Simulation summary

Calculations on a (1 0 1)-oriented BiO2Sc2 surface (space group I4/mmm, No. 139) (7.0 Å thin film) with LDA (remark: doubtful) yield a D(E) averaged from about 0.2 eV below to about 0.2 eV above E_F of 0.220 states/eV per atom. Calculations on a (1 1 0)-oriented PdPtScZr surface (space group F-43m, No. 216) (4.6 Å thin film) with PBEsol yield a D(E) averaged from about 0.2 eV below to about 0.2 eV above E_F of 0.853 states/eV per atom. Calculations on a (11-20)-oriented CHf2 surface (space group R-3m, No. 166) (8.1 Å thin film) with r²SCAN (remark: doubtful: the average over energy may be far from the value at the Fermi level itself, and can even change the other way) yield a D(E) averaged from about 0.2 eV below to about 0.2 eV above E_F of 0.667 states/eV per atom. Calculations on a (1 0 0)-oriented Al5Pd2Zr surface (space group I4/mmm, No. 139) (6.1 Å thin film) with r²SCAN (remark: doubtful) yield a D(E) averaged from about 0.2 eV below to about 0.2 eV above E_F of 0.460 states/eV per atom. With r²SCAN, we obtain for a (0 0 1)-oriented Co2Fe2Mn surface (space group Fmmm, No. 69) (9.9 Å thin film) a D(E) averaged from about 0.2 eV below to about 0.2 eV above E_F of 0.577 states/eV per atom, a spin polarization ratio near the Fermi energy of -49.22 % and a highest spin moment of any atom of 3.546 μ_B. Calculations on a (100) film of Al2Ba3Sn2 (approximately 11 Å thick) with vdW-DF2 yield a D(E) averaged from about 0.2 eV below to about 0.2 eV above E_F of 1.074 states/eV per atom. With LDA, we obtain for a (1 0 1)-oriented MgS4Y8 surface (space group I4/m, No. 87) (3.7 Å thin film) a D(E) averaged from about 0.2 eV below to about 0.2 eV above E_F of 1.452 states/eV per atom. With PBEsol, we obtain for a (0 0 1)-oriented TiV3 surface (space group Cmcm, No. 63) (8.4 Å thin film) a D(E) averaged from about 0.2 eV below to about 0.2 eV above E_F of 1.576 states/eV per atom. With AM05, we obtain for a (001) film of Bi2Pd5Sr (thickness: approx. 12 Å, indexing: ordered cell, substitution: Pb for outermost Bi) a D(E) averaged from about 0.2 eV below to about 0.2 eV above E_F of 0.756 states/eV per atom. With WC, we obtain for the (10-10) surface of MgSc2Pd3 (space group P-3m1) (7.9 Å film) a D(E) averaged from about 0.2 eV below to about 0.2 eV above E_F of 0.714 states/eV per atom. With PBEsol, we obtain for a (1 0 0)-oriented SiTaV surface (space group P4/nmm, No. 129) (8.8 Å thin film) a D(E) averaged from about 0.2 eV below to about 0.2 eV above E_F of 0.783 states/eV per atom. Calculations on a (10-10)-oriented AgCo2 surface (space group P-3m1, No. 164) (9.1 Å thin film) with PBEsol yield a D(E) averaged from about 0.2 eV below to about 0.2 eV above E_F of 0.883 states/eV per atom, a spin polarization ratio near the Fermi energy of -61.04 % and a highest spin moment of any atom of 1.858 μ_B.